First-principles data

Crystal; System; Functional; Remark; Initial-state contribution to the Ga 1s binding energy shift from the average over Ga atoms in the defect-free film [eV]; Initial-state contribution to the Ga 1s binding energy shift, referenced to the same atom with no defect present [eV]
amorphous multicomponent oxide with In, Ga and Zn cations in a mole ratio of 1:4:1; "Ga atom (neighbours O at 1.84, 1.87 and 1.93 Å; H at 1.58 Å; nearest metal In at 3.05 Å; 1.58 Å from the defect) at an O vacancy holding one H (charge +1; as H on metal; the missing O was bonded to 1 In, 2 Ga and 1 Zn; nearest metals Ga at 1.8 Å, In at 2.3 Å, Ga at 2.8 Å, Zn at 2.9 Å and Zn at 3.2 Å)"; r²SCAN; "not checked against measurements; a learned potential made the glass; without the cell's charged background, about 0.2 eV higher per unit of positive charge; with the core hole its sign may differ"; 0.68; 0.50
amorphous multicomponent oxide with In, Ga and Zn cations in a mole ratio of 3:2:1; "Ga atom (bonded to 4 O; 3.58 Å from the defect) at interstitial H (charge -1; as H on metal; nearest metals In at 1.8 Å, In at 1.9 Å, Ga at 2.9 Å, Ga at 3.0 Å and Ga at 3.1 Å)"; r²SCAN; "not checked against measurements; a learned potential made the glass; usually not the lowest form at this charge; includes a lasting rearrangement of the glass; without the cell's charged background, about 0.2 eV higher per unit of positive charge; with the core hole its sign may differ"; 0.39; 0.08
amorphous multicomponent oxide with In, Ga and Zn cations in a mole ratio of 5:1:3; "Ga atom (bonded to 4 O; 3.25 Å from the defect) at an O vacancy holding one H (charge -1; as H on metal; the missing O was bonded to 2 In, 1 Ga and 1 Zn; nearest metals Ga at 1.8 Å, In at 2.1 Å, In at 2.2 Å, Zn at 2.2 Å and In at 3.5 Å)"; r²SCAN; "not checked against measurements; a learned potential made the glass; it may ionize in a larger cell; metals trap two of the electrons, and in HSE06 such forms are almost never as stable as charge +1; without the cell's charged background, about 0.2 eV higher per unit of positive charge; with the core hole its sign may differ"; 0.34; 0.03
amorphous In-Ga oxide (In:Ga = 2:1); "Ga atom (bonded to 4 O; to 5 O without the defect; 2.51 Å from the defect) at an O vacancy with one H 2.6 Å away (charge -1; as H on metal; the missing O was bonded to 3 In and 1 Ga; the metals nearest to the vacant site are In at 1.7 Å, Ga at 2.2 Å, In at 2.2 Å, Ga at 2.5 Å and Ga at 3.5 Å)"; r²SCAN; "not checked against measurements; a learned potential made the glass; metals trap two of the electrons, and in HSE06 such forms are almost never as stable as charge +1; without the cell's charged background, about 0.2 eV higher per unit of positive charge; with the core hole its sign may differ"; 0.37; 0.58
amorphous In-Ga oxide (In:Ga = 1:5); "Ga atom (bonded to 5 O; 2.53 Å from the defect) at an O vacancy (charge +2; the missing O was bonded to 1 In and 2 Ga; nearest metals Ga at 2.5 Å, In at 2.7 Å, In at 3.4 Å, Ga at 3.6 Å and Ga at 3.7 Å)"; r²SCAN; "not checked against measurements; a learned potential made the glass; includes a lasting rearrangement of the glass; without the cell's charged background, about 0.2 eV higher per unit of positive charge; with the core hole its sign may differ"; 0.21; 0.05
amorphous Ga-Zn-O with Ga:Zn = 5:1; "Ga atom (bonded to 4 O; 2.89 Å from the defect) at an O vacancy holding one H (charge +1; as H on metal; the missing O was bonded to 3 Ga; nearest metals Ga at 1.9 Å, Ga at 2.0 Å, Ga at 2.1 Å, Ga at 3.0 Å and Ga at 3.5 Å)"; r²SCAN; "not checked against measurements; a learned potential made the glass; without the cell's charged background, about 0.2 eV higher per unit of positive charge; with the core hole its sign may differ"; -0.03; -0.05
amorphous-phase Ga₂O₃; "Ga atom (bonded to 4 O; 3.58 Å from the defect) at interstitial H (charge +1; as a hydroxyl; nearest metals Ga at 2.4 Å, Ga at 2.5 Å, Ga at 2.7 Å, Ga at 3.0 Å and Ga at 3.5 Å)"; r²SCAN; "not checked against measurements; a learned potential made the glass; includes a lasting rearrangement of the glass; without the cell's charged background, about 0.2 eV higher per unit of positive charge; with the core hole its sign may differ"; -0.11; 0.00
amorphous Ga-Zn-O with Ga:Zn = 1:1; "Ga atom (bonded to 4 O; 3.27 Å from the defect) at an O vacancy holding two H (charge 0; as two H on metals; the missing O was bonded to 2 Ga and 1 Zn; nearest metals Ga at 1.8 Å, Zn at 2.0 Å, Zn at 3.0 Å, Zn at 3.1 Å and Ga at 3.2 Å)"; r²SCAN; "not checked against measurements; a learned potential made the glass; includes a lasting rearrangement of the glass; with the core hole its sign may differ"; -0.41; 0.02
amorphous Ga-Zn-O with Ga:Zn = 2:1; "Ga atom (neighbours O at 1.80, 1.85, 1.88 and 1.93 Å; nearest metal Ga at 2.76 Å; 2.39 Å from the defect) at an O vacancy (charge +2; the missing O was bonded to 2 Ga and 1 Zn; nearest metals Ga at 2.0 Å, Ga at 2.4 Å, Zn at 2.9 Å, Ga at 3.0 Å and Zn at 3.7 Å)"; r²SCAN; "not checked against measurements; a learned potential made the glass; includes a lasting rearrangement of the glass; without the cell's charged background, about 0.2 eV higher per unit of positive charge; with the core hole its sign may differ"; 0.66; 0.63
amorphous In-Ga-O with In:Ga = 1:1; "Ga atom (with a share of the trapped electrons; neighbours O at 1.91, 1.95 and 2.02 Å; nearest metal In at 2.67 Å; 4.46 Å from the defect) at interstitial H (charge -1; as a hydroxyl; nearest metals Ga at 2.3 Å, Ga at 2.5 Å, In at 2.5 Å, In at 3.2 Å and In at 3.2 Å)"; r²SCAN; "not checked against measurements; a learned potential made the glass; metals trap two of the electrons, and in HSE06 such forms are almost never as stable as charge +1; includes a lasting rearrangement of the glass; without the cell's charged background, about 0.2 eV higher per unit of positive charge; with the core hole its sign may differ"; 0.08; -0.01
amorphous InGaZnO4 of low density (5.24 g/cm³); "Ga atom (bonded to 5 O; 3.85 Å from the defect) at an O vacancy with one H 2.4 Å away (charge -1; as H on metal; the missing O was bonded to 1 Ga and 2 Zn; the metals nearest to the vacant site are Zn at 1.5 Å, Ga at 1.6 Å, Zn at 1.6 Å, Zn at 3.5 Å and Ga at 3.6 Å)"; r²SCAN; "not checked against measurements; a learned potential made the glass; metals trap two of the electrons, and in HSE06 such forms are almost never as stable as charge +1; without the cell's charged background, about 0.2 eV higher per unit of positive charge; with the core hole its sign may differ"; -0.05; -0.03
amorphous In-Ga-O with In:Ga = 1:2; "Ga atom (bonded to 4 O; 3.73 Å from the defect) at interstitial H (charge -1; as H on metal; nearest metals Ga at 1.6 Å, Ga at 2.0 Å, Ga at 2.9 Å, Ga at 3.0 Å and In at 3.1 Å)"; r²SCAN; "not checked against measurements; a learned potential made the glass; usually not the lowest form at this charge; without the cell's charged background, about 0.2 eV higher per unit of positive charge; with the core hole its sign may differ"; -0.20; -0.19
amorphous multicomponent oxide with In, Ga and Zn cations in a mole ratio of 1:2:1; "Ga atom (neighbours O at 1.90, 1.92, 1.99 and 2.01 Å; H at 1.63 Å; nearest metal Ga at 2.84 Å; 1.63 Å from the defect) at interstitial H (charge -1; as H on metal; nearest metals Ga at 1.6 Å, Ga at 1.8 Å, Ga at 2.8 Å, In at 3.0 Å and Ga at 3.2 Å)"; r²SCAN; "not checked against measurements; a learned potential made the glass; usually not the lowest form at this charge; without the cell's charged background, about 0.2 eV higher per unit of positive charge; with the core hole its sign may differ"; -0.36; -0.41
amorphous multicomponent oxide with In, Ga and Zn cations in a mole ratio of 1:3:2; "Ga atom (bonded to 5 O; 3.53 Å from the defect) at an O vacancy holding two H (charge +2; as one H on metal and a hydroxyl; the missing O was bonded to 1 Ga and 3 Zn; nearest metals Zn at 1.8 Å, Zn at 1.9 Å, Ga at 2.2 Å, Zn at 2.9 Å and Ga at 3.3 Å)"; r²SCAN; "not checked against measurements; a learned potential made the glass; without the cell's charged background, about 0.2 eV higher per unit of positive charge; with the core hole its sign may differ"; -0.16; 0.11
amorphous In-Ga-Zn oxide (In:Ga:Zn = 1:1:4); "Ga atom (bonded to 4 O and 1 H; to 5 O without the defect; 1.88 Å from the defect) at an O vacancy holding one H (charge +1; as H on metal; the missing O was bonded to 2 Ga and 2 Zn; nearest metals Ga at 1.8 Å, Ga at 1.9 Å, Zn at 2.5 Å, Zn at 2.7 Å and Zn at 3.3 Å)"; r²SCAN; "not checked against measurements; a learned potential made the glass; includes a lasting rearrangement of the glass; without the cell's charged background, about 0.2 eV higher per unit of positive charge; with the core hole its sign may differ"; 0.74; 0.48
amorphous In-Ga-Zn oxide (In:Ga:Zn = 1:3:6); "Ga atom (with a share of the trapped electrons; neighbours O at 1.94, 1.94 and 2.08 Å; nearest metal Ga at 2.37 Å; 0.96 Å from the defect) at an O vacancy (charge 0; the missing O was bonded to 2 Ga and 1 Zn; nearest metals Ga at 1.0 Å, Ga at 2.0 Å, Zn at 2.4 Å, Zn at 3.1 Å and Zn at 3.6 Å)"; r²SCAN; "not checked against measurements; a learned potential made the glass; with the core hole its sign may differ"; 0.49; 0.41
amorphous multicomponent oxide with In, Ga and Zn cations in a mole ratio of 10:1:1; "Ga atom (bonded to 4 O and 1 H; to 4 O without the defect; 1.83 Å from the defect) at an O vacancy with one H 3.3 Å away (charge -1; as H on metal; the missing O was bonded to 2 Ga and 1 Zn; the metals nearest to the vacant site are Ga at 1.6 Å, In at 2.0 Å, Ga at 2.2 Å, Zn at 3.3 Å and In at 3.7 Å)"; r²SCAN; "not checked against measurements; a learned potential made the glass; it may ionize in a larger cell; metals trap two of the electrons, and in HSE06 such forms are almost never as stable as charge +1; includes a lasting rearrangement of the glass; without the cell's charged background, about 0.2 eV higher per unit of positive charge; with the core hole its sign may differ"; -0.31; -0.03
amorphous Ga-Zn oxide (Ga:Zn = 1:2); "Ga atom (bonded to 4 O; 3.16 Å from the defect) at an O vacancy (charge +2; the missing O was bonded to 1 Ga and 3 Zn; nearest metals Zn at 2.5 Å, Zn at 2.7 Å, Zn at 2.8 Å, Zn at 2.9 Å and Ga at 3.0 Å)"; r²SCAN; "not checked against measurements; a learned potential made the glass; includes a lasting rearrangement of the glass; without the cell's charged background, about 0.2 eV higher per unit of positive charge; with the core hole its sign may differ"; -0.40; -0.43
amorphous In-Ga-O with In:Ga = 3:1; "Ga atom (bonded to 4 O; 3.29 Å from the defect) at an O vacancy with one H 2.6 Å away (charge -1; as H on metal; the missing O was bonded to 3 In; the metals nearest to the vacant site are In at 1.6 Å, In at 2.2 Å, In at 2.5 Å, In at 2.8 Å and Ga at 3.0 Å)"; r²SCAN; "not checked against measurements; a learned potential made the glass; it may ionize in a larger cell; metals trap two of the electrons, and in HSE06 such forms are almost never as stable as charge +1; without the cell's charged background, about 0.2 eV higher per unit of positive charge; with the core hole its sign may differ"; 0.19; -0.12
amorphous multicomponent oxide with In, Ga and Zn cations in a mole ratio of 2:1:1; "Ga atom (bonded to 4 O; 2.84 Å from the defect) at interstitial H (charge -1; as H on metal; nearest metals Ga at 1.6 Å, In at 2.6 Å, Ga at 2.7 Å, Zn at 2.7 Å and Ga at 2.8 Å)"; r²SCAN; "not checked against measurements; a learned potential made the glass; usually not the lowest form at this charge; without the cell's charged background, about 0.2 eV higher per unit of positive charge; with the core hole its sign may differ"; 0.07; -0.06
amorphous multicomponent oxide with In, Ga and Zn cations in a mole ratio of 2:1:2; "Ga atom (bonded to 4 O; 3.36 Å from the defect) at interstitial H (charge -1; as H on metal; nearest metals Ga at 1.6 Å, Ga at 1.9 Å, Zn at 3.1 Å, In at 3.1 Å and Ga at 3.4 Å)"; r²SCAN; "not checked against measurements; a learned potential made the glass; usually not the lowest form at this charge; includes a lasting rearrangement of the glass; without the cell's charged background, about 0.2 eV higher per unit of positive charge; with the core hole its sign may differ"; -0.19; 0.09
amorphous multicomponent oxide with In, Ga and Zn cations in a mole ratio of 3:1:1; "Ga atom (bonded to 4 O; 3.20 Å from the defect) at an O vacancy with one H 2.9 Å away (charge -1; as H on metal; the missing O was bonded to 2 In, 1 Ga and 1 Zn; the metals nearest to the vacant site are Ga at 1.4 Å, In at 2.0 Å, In at 2.2 Å, Zn at 2.4 Å and Ga at 3.2 Å)"; r²SCAN; "not checked against measurements; a learned potential made the glass; the structure isn't a minimum in HSE06; it may ionize in a larger cell; metals trap two of the electrons, and in HSE06 such forms are almost never as stable as charge +1; without the cell's charged background, about 0.2 eV higher per unit of positive charge; with the core hole its sign may differ"; 0.05; -0.14
amorphous Ga-Zn-O with Ga:Zn = 1:5; "Ga atom (bonded to 4 O; 3.22 Å from the defect) at an O vacancy with one H 2.8 Å away (charge -1; as H on metal; the missing O was bonded to 1 Ga and 2 Zn; the metals nearest to the vacant site are Zn at 1.5 Å, Ga at 1.6 Å, Zn at 1.9 Å, Zn at 3.2 Å and Zn at 3.5 Å)"; r²SCAN; "not checked against measurements; a learned potential made the glass; metals trap two of the electrons, and in HSE06 such forms are almost never as stable as charge +1; without the cell's charged background, about 0.2 eV higher per unit of positive charge; with the core hole its sign may differ"; -0.02; 0.02